compound & space group & system & method & remark & result \\
\hline
Ba2ZrSnO6 & P4/mmm & - & LAK & doubtful & hole effective mass (harmonic mean over directions) 1.152 m_0 \\
Ge2SbAsTe5 & P3m1 & +1% biaxial strain in the (0001) plane, other dimensions held & rev-vdW-DF2 & - & E$_{strained}$ − E$_{unstrained}$ 1.888 meV atom⁻¹; mean in-plane stress (negative in compression) 1.046 GPa \\